Task: estimate the LAK on r2SCAN geometries result for an O atom (bonded to 1 In, 1 Ga and 1 Zn; 2.41 Å from the defect) at an O vacancy (charge +2; the missing O was bonded to 1 In and 2 Ga; nearest metals Ga at 1.9 Å, Ga at 2.0 Å, In at 2.4 Å, Ga at 3.3 Å and Ga at 3.5 Å) in amorphous InGaZnO4 with a low mass density of 4.75 g cm⁻³ (remark: such values missed their lab check; a learned potential made the glass).
Answer: nuclear quadrupole coupling constant C_Q of ¹⁷O 3.89 MHz

Task: estimate the scalar-relativistic r2SCAN result for an isolated neutral Zn–Nb atom pair (lowest electronic state found, head-on collision, by centre-of-mass energy) (remark: not checked against measurements).
Answer: closest-approach distance at 1000 eV 0.608 Å and closest-approach distance at 3000 eV 0.4299 Å